Compound, Symmetry, Theory, Result
rhombohedral Sc2BiS, R-3m, r²SCAN, mean Bader basin volume V_Bader of Sc 11.8 Å3; mean Bader basin volume V_Bader of Bi 37.1 Å3; mean Bader basin volume V_Bader of S 27.0 Å3
triclinic C20H34N4O8, P-1, r2SCAN+rVV10, mean Bader basin volume V_Bader of C 8.0 Å3; mean Bader basin volume V_Bader of H 4.7 Å3; mean Bader basin volume V_Bader of O 17.6 Å3; mean Bader basin volume V_Bader of N 14.2 Å3
tetragonal Rb4GaBr5, I4, r2SCAN+rVV10, mean Bader basin volume V_Bader of Rb 29.3 Å3; mean Bader basin volume V_Bader of Ga 28.9 Å3; mean Bader basin volume V_Bader of Br 46.1 Å3
LaRuGa, Pnma, r²SCAN, mean Bader basin volume V_Bader of La 21.8 Å3; mean Bader basin volume V_Bader of Ru 22.2 Å3; mean Bader basin volume V_Bader of Ga 17.8 Å3
monoclinic K4Na2TeO6, P2_1/c, r²SCAN, mean Bader basin volume V_Bader of K 18.4 Å3; mean Bader basin volume V_Bader of Na 8.5 Å3; mean Bader basin volume V_Bader of Te 9.0 Å3; mean Bader basin volume V_Bader of O 16.7 Å3
VWSe2S2, P-6m2, r2SCAN+rVV10, mean Bader basin volume V_Bader of V 9.6 Å3; mean Bader basin volume V_Bader of W 13.1 Å3; mean Bader basin volume V_Bader of Se 24.8 Å3; mean Bader basin volume V_Bader of S 21.6 Å3
orthorhombic Hf4AuAl3, Pmm2, r²SCAN, mean Bader basin volume V_Bader of Hf 17.2 Å3; mean Bader basin volume V_Bader of Au 27.4 Å3; mean Bader basin volume V_Bader of Al 18.7 Å3
rhombohedral BaMgAg4In2, R-3m, r²SCAN, mean Bader basin volume V_Bader of Ba 29.8 Å3; mean Bader basin volume V_Bader of Mg 6.2 Å3; mean Bader basin volume V_Bader of Ag 25.9 Å3; mean Bader basin volume V_Bader of In 25.1 Å3
rhombohedral Ta2CSb2, R-3m, r2SCAN+rVV10, mean Bader basin volume V_Bader of Ta 13.6 Å3; mean Bader basin volume V_Bader of C 11.4 Å3; mean Bader basin volume V_Bader of Sb 29.7 Å3
Cd(NH3)2I2, C2/m, r2SCAN+rVV10, mean Bader basin volume V_Bader of Cd 17.5 Å3; mean Bader basin volume V_Bader of N 16.5 Å3; mean Bader basin volume V_Bader of H 4.2 Å3; mean Bader basin volume V_Bader of I 48.9 Å3
monoclinic C12H18BaN8O10, C2, r2SCAN+rVV10, mean Bader basin volume V_Bader of Ba 23.9 Å3; mean Bader basin volume V_Bader of C 7.7 Å3; mean Bader basin volume V_Bader of O 16.3 Å3; mean Bader basin volume V_Bader of N 11.7 Å3; mean Bader basin volume V_Bader of H 4.5 Å3
LaSc3S6, P21/m, r²SCAN, mean Bader basin volume V_Bader of La 19.8 Å3; mean Bader basin volume V_Bader of Sc 10.3 Å3; mean Bader basin volume V_Bader of S 26.9 Å3
monoclinic NiPdS4, C2/c, r2SCAN+rVV10, mean Bader basin volume V_Bader of Ni 12.1 Å3; mean Bader basin volume V_Bader of Pd 18.6 Å3; mean Bader basin volume V_Bader of S 19.7 Å3
orthorhombic Mn2Ir, Pnma, r²SCAN, mean Bader basin volume V_Bader of Mn 11.0 Å3; mean Bader basin volume V_Bader of Ir 19.5 Å3
rhombohedral V7Al, R-3m, r²SCAN, mean Bader basin volume V_Bader of V 13.4 Å3; mean Bader basin volume V_Bader of Al 15.3 Å3
orthorhombic La6AuIn5, Immm, r²SCAN, mean Bader basin volume V_Bader of La 25.9 Å3; mean Bader basin volume V_Bader of Au 33.4 Å3; mean Bader basin volume V_Bader of In 35.3 Å3
Ag2Au4Sn, Cmmm, r²SCAN, mean Bader basin volume V_Bader of Ag 15.9 Å3; mean Bader basin volume V_Bader of Au 22.3 Å3; mean Bader basin volume V_Bader of Sn 18.9 Å3
hexagonal SmPdIn, P-62m, r²SCAN, mean Bader basin volume V_Bader of Sm 19.3 Å3; mean Bader basin volume V_Bader of Pd 24.5 Å3; mean Bader basin volume V_Bader of In 23.7 Å3
monoclinic Sc3Hf2Co2, C2/m, r²SCAN, mean Bader basin volume V_Bader of Sc 12.8 Å3; mean Bader basin volume V_Bader of Hf 23.8 Å3; mean Bader basin volume V_Bader of Co 24.3 Å3
YCu6Ge2, P4/mmm, r²SCAN, mean Bader basin volume V_Bader of Y 15.6 Å3; mean Bader basin volume V_Bader of Cu 12.7 Å3; mean Bader basin volume V_Bader of Ge 19.1 Å3
hexagonal NbCrIr6, P-6m2, r²SCAN, mean Bader basin volume V_Bader of Nb 10.8 Å3; mean Bader basin volume V_Bader of Cr 9.0 Å3; mean Bader basin volume V_Bader of Ir 15.8 Å3
orthorhombic NaTlCaCl4, Imma, r2SCAN+rVV10, mean Bader basin volume V_Bader of Na 10.0 Å3; mean Bader basin volume V_Bader of Tl 32.6 Å3; mean Bader basin volume V_Bader of Ca 13.2 Å3; mean Bader basin volume V_Bader of Cl 35.9 Å3
LiCdRuF6, P-31c, r²SCAN, mean Bader basin volume V_Bader of Li 2.9 Å3; mean Bader basin volume V_Bader of Cd 14.4 Å3; mean Bader basin volume V_Bader of Ru 12.2 Å3; mean Bader basin volume V_Bader of F 13.7 Å3
triclinic C8H12CuN6O6, P-1, r2SCAN+rVV10, mean Bader basin volume V_Bader of Cu 10.2 Å3; mean Bader basin volume V_Bader of C 8.2 Å3; mean Bader basin volume V_Bader of O 15.6 Å3; mean Bader basin volume V_Bader of N 15.7 Å3; mean Bader basin volume V_Bader of H 4.1 Å3
tetragonal HfTa2Pd9, I4/mmm, r²SCAN, mean Bader basin volume V_Bader of Hf 12.5 Å3; mean Bader basin volume V_Bader of Ta 13.1 Å3; mean Bader basin volume V_Bader of Pd 16.3 Å3
orthorhombic PdPtGa, Pnma, r²SCAN, mean Bader basin volume V_Bader of Pd 15.6 Å3; mean Bader basin volume V_Bader of Pt 18.2 Å3; mean Bader basin volume V_Bader of Ga 10.6 Å3
hexagonal LaPd3PtB, P6/mmm, r²SCAN, mean Bader basin volume V_Bader of La 20.5 Å3; mean Bader basin volume V_Bader of Pd 16.8 Å3; mean Bader basin volume V_Bader of Pt 20.9 Å3; mean Bader basin volume V_Bader of B 7.4 Å3
Ca2La3Sb3O14, R-3m, r²SCAN, mean Bader basin volume V_Bader of Ca 11.7 Å3; mean Bader basin volume V_Bader of La 18.2 Å3; mean Bader basin volume V_Bader of Sb 9.2 Å3; mean Bader basin volume V_Bader of O 14.3 Å3
YCu2GaSi, I4mm, r²SCAN, mean Bader basin volume V_Bader of Y 15.4 Å3; mean Bader basin volume V_Bader of Cu 14.9 Å3; mean Bader basin volume V_Bader of Ga 17.7 Å3; mean Bader basin volume V_Bader of Si 18.1 Å3
tetragonal DyFe2B2, I4/mmm, r²SCAN, mean Bader basin volume V_Bader of Dy 14.4 Å3; mean Bader basin volume V_Bader of Fe 10.8 Å3; mean Bader basin volume V_Bader of B 11.5 Å3
NiPd2Sb4, C2/m, r²SCAN, mean Bader basin volume V_Bader of Ni 12.9 Å3; mean Bader basin volume V_Bader of Pd 19.2 Å3; mean Bader basin volume V_Bader of Sb 23.7 Å3
orthorhombic SrCaMnTe3, Cmcm, r2SCAN+rVV10, mean Bader basin volume V_Bader of Sr 21.2 Å3; mean Bader basin volume V_Bader of Ca 14.4 Å3; mean Bader basin volume V_Bader of Mn 16.0 Å3; mean Bader basin volume V_Bader of Te 46.4 Å3